Computed values

Formula	Symmetry	System	Functional	Computed E_LUMO − E_HOMO [eV]
InCuSTe	I2₁2₁2₁	Sn substitutional on In, 12.5% Sn substitution	DFT (PBE)	0.000